Calculated properties

compound & space group & system & method & remark & result \\
\hline
bare Si(001)-2×1 & - & band of the Si-C stretch of CH3 bonded to Si (mixed with the wag of SiH2 bonded to C and Ge; one mode per cell) at the reacting site after the step SiH3CH3(g) → SiH2CH3* + H* (at neighbouring atoms of two dimers in one row (bare Ge and bare Ge)), in-plane cell area of 2.4 nm² & DFT-PBEsol & the product may have lower forms & harmonic wavenumber 693 cm-1 \\
tetragonal LaIrP & I4$_1$md & crystal structure from r2SCAN & r2SCAN with spin–orbit coupling & - & mean Fermi velocity 3.63 ×10⁵ m/s \\
cubic elemental tantalum (Ta) & Im-3m & interstitial hydrogen diffusion, path: the lowest for long-range travel & DFT-PBEsol & this method missed its lab check & migration barrier at a hydrostatic volume change of -1.5% 0.186 eV; migration barrier at a hydrostatic volume change of +1.5% 0.182 eV; migration barrier at -2% biaxial strain in the (110) plane in the most favourable orientation 0.170 eV; migration barrier at +2% biaxial strain in the (110) plane in the most favourable orientation 0.120 eV; migration barrier at -1% strain under uniaxial stress along [100] in the most favourable orientation 0.176 eV; migration barrier at +1% strain under uniaxial stress along [100] in the most favourable orientation 0.165 eV \\
alpha-aluminium oxide & - & oxygen vacancy complexed with a silicon-for-aluminum substitution ($\mathrm{V_{O}}$–$\mathrm{Si_{Al}}$), charge -2, spin 1/2, about C1 symmetry, nucleus: O with 3 Al at 1.76 to 1.83 Å, 2.74 Å from the atom with the most spin & DFT-HSE06 & - & isotropic ¹⁷O hyperfine coupling a -57.6 MHz; axial ¹⁷O hyperfine coupling b (A∥ = a + 2b) -7.41 MHz; quadrupole coupling eQVzz/h of ¹⁷O 3.05 MHz; field-gradient asymmetry η 0.58; net spin on the atom (in its Voronoi cell) 0.066 electrons; net s spin on the atom (in its PAW sphere) 0.006 electrons \\
O vacancy near the interface of orthorhombic Hf$_{0.5}$Zr$_{0.5}$O$_2$(100) on amorphous Al$_2$O$_3$ & - & 0.0 Å into the amorphous Al2O3 from interface 1, total charge 0, reaction: among the atoms of the O vacancy + H2, a step that breaks Al-H and Al-H and forms Zr-H and Hf-H & DFT-HSE06 & one path at one site in one model; the products have a lower arrangement; not checked against measurements & reaction energy (final less initial state) 0.13 eV \\
cubic copper (Cu) & Fm-3m & suspended (111)-oriented film, 0.62 nm in thickness,, slab of 3 atomic layers, ordered O adlayer (9 atoms/nm²) on the top surface, 300 K, transport along [10-1] & DFT-r2SCAN & not checked against measurements; magnetic here, unlike the bulk, perhaps spuriously; functionals differ widely on its moments & ballistic conductance per width 5.34 G₀/nm; ballistic conductance per cross-sectional area 0.669 ×10¹⁵ S/m²; ratio to the bulk's ballistic conductance per area 0.569; ratio to the bulk's conductivity (at the same constant relaxation time) 0.336; share of the ballistic conductance in the majority spin channel 54 %; ratio to the clean film's ballistic conductance (along the same crystal direction) 0.513 \\
a free-standing (101) film of 6 cation layers cut from polar orthorhombic (Pca21) ZrO2 & - & polar axis c, with 1 × (OH⁻ added on the positive face and H⁺ added on the negative face) per 37 Å² cell & r2SCAN+rVV10 & not checked against measurements & mean cation Bader charge in cation layer 1 (counted from the polarization's positive face) 2.62 e; mean cation Bader charge in cation layer 2 (counted from the polarization's positive face) 2.66 e; mean cation Bader charge in cation layer 3 (counted from the polarization's positive face) 2.68 e; mean cation Bader charge in cation layer 4 (counted from the polarization's positive face) 2.68 e; mean cation Bader charge in cation layer 5 (counted from the polarization's positive face) 2.68 e; mean cation Bader charge in cation layer 6 (counted from the polarization's positive face) 2.61 e \\
OH on Co/Si-terminated CoSi$_2$(110) & - & - & rev-vdW-DF2 & this method missed its lab check & formation energy (against H2O(g) and H2(g)) -1.02 eV \\